Computed values

We ran GGA-PBEsol on MnCu₄In (space group F4̄3m, no. 216) (+1% uniaxial strain along [110]) (remark: without LO-TO splitting) and found that its highest Γ-point phonon frequency is 344 1/cm.
We ran rVV10 on LaH₂Br (space group R3̄m, no. 166) (at 3 GPa) and found that its atomic volume is 17.6 Å³/atom.